InGaZnO4 (amorphous), In atom (neighbours O at 2.04, 2.09, 2.12 and 2.23 Å; nearest metal Ga at 2.95 Å; 2.37 Å from the defect) at an O vacancy (charge +1; the missing O was bonded to 1 In, 1 Ga and 1 Zn; nearest metals Ga at 1.7 Å, Zn at 2.1 Å, In at 2.4 Å, Zn at 3.0 Å and Ga at 3.5 Å)
functional: HSE06 on r2SCAN geometries
remark: a learned potential made the glass; this form is never the stable one in HSE06
s-channel spin population in the atom's projector augmented-wave sphere: 0.007 electrons
p-electron spin moment of the atom within its PAW sphere: 0.008 electrons
d-projected spin population within the atomic PAW sphere: 0.007 electrons